compound & symmetry & method & K$_{0}$ [GPa] \\
\hline
Ag3MnCr2Se6 & C2/m & r2SCAN meta-GGA & 74 \\
PtCu$_{8}$ & I4/mmm & r2SCAN meta-GGA & 175 \\
MoNiPt$_{2}$ & I4/mmm & r2SCAN meta-GGA & 278 \\
scandium sesquitelluride & Immm & r²SCAN+rVV10 & 39 \\
Ba(OH)Br·2H$_{2}$O & P4/nmm & r²SCAN+rVV10 & 31 \\
Ta$_{5}$Se$_{2}$ & I4/mmm & r²SCAN+rVV10 & 89 \\
Ti$_{2}$FePdPt$_{2}$Al$_{2}$ & P-4m2 & r2SCAN meta-GGA & 186 \\
Sr$_{5}$Ge$_{2}$N$_{6}$ & C2/c & r2SCAN meta-GGA & 82 \\
Ba$_{3}$Rh$_{2}$Sn$_{4}$ & C2/m & r2SCAN meta-GGA & 44 \\
LaIrGa$_{5}$ & P4/mmm & r2SCAN meta-GGA & 92 \\
Ru2NbSi & P4/mmm & r2SCAN meta-GGA & 267 \\
Hf$_{2}$CrB$_{2}$ & P4/mbm & r2SCAN meta-GGA & 192 \\
SbO(AsO4) & P212121 & r2SCAN meta-GGA & 67 \\
Zr$_{2}$RuSi$_{2}$ & P4/mbm & r2SCAN meta-GGA & 178 \\
ZnSn(SO4)2 & R-3 & r2SCAN meta-GGA & 71 \\
Ta$_{2}$AuAl & I4/mmm & r2SCAN meta-GGA & 191 \\
Y8CP3Te4 & R-3m & r²SCAN+rVV10 & 82 \\
HfZr$_{2}$C$_{2}$ & Immm & r2SCAN meta-GGA & 172 \\
C$_{7}$H$_{8}$CuIN$_{2}$O & P-1 & r²SCAN+rVV10 & 13 \\
Ba$_{2}$WS$_{5}$ & I4mm & r²SCAN+rVV10 & 40 \\
monoclinic cobalt monogermanide & - & r2SCAN meta-GGA & 169 \\
Y$_{4}$MgAl$_{2}$ & R-3m & r2SCAN meta-GGA & 51 \\
ordered Hf$_{0.5}$Ti$_{0.5}$Pd$_{3}$ & P4/mmm & r2SCAN meta-GGA & 196 \\
La$_{3}$BeCrS$_{7}$ & P6$_{3}$ & r2SCAN meta-GGA & 59 \\